A sheet of NiO2 [R-3m] (1 layer) was studied in TASK, where its hole conductivity effective mass (directional harmonic mean) equals 3.815 m_0. Hf1 Pt3 S8 [No. 12] was studied in r2SCAN (remark: doubtful: differences from other cells or methods may come from unequal k-meshes, smearings or other settings), where its hole conductivity effective mass (directional harmonic mean) equals 1.229 m_0. ordered Zn₀.₅Cd₀.₅SnSb₂ [No. 82] was studied in sX-LDA (remark: doubtful: the gap is so narrow that the bands may be inverted), where its hole conductivity effective mass (directional harmonic mean) equals 0.042 m_0. Within r2SCAN, Al1 Hf2 Pt2 Sb1 [No. 122] is found to have a hole conductivity effective mass (directional harmonic mean) of 0.527 m_0.